| Crystal | Case | Functional | Remark | Isotropic ¹⁷O hyperfine coupling [MHz] | Principal ¹⁷O hyperfine value (smallest in size) [MHz] | Principal ¹⁷O hyperfine value (middle in size) [MHz] | Principal ¹⁷O hyperfine value (largest in size) [MHz] |
|---|---|---|---|---|---|---|---|
| amorphous InGaZnO4 (a-InGaZnO4) | O atom (neighbours Ga at 1.93 Å (which has 5 O), Zn at 1.95 Å (4 O), In at 2.13 Å (6 O), Zn at 2.27 Å (5 O); 2.52 Å from the defect) at interstitial H (charge 0; as H on metal; nearest metals Zn at 1.8 Å, Ga at 2.5 Å, Ga at 2.6 Å, Ga at 2.8 Å and Zn at 2.9 Å) | HSE06 on r2SCAN geometries | a learned potential made the glass; the structure isn't a minimum in HSE06; this form is never the stable one in HSE06 | -30.8 | -17.5 | -17.9 | -57.1 |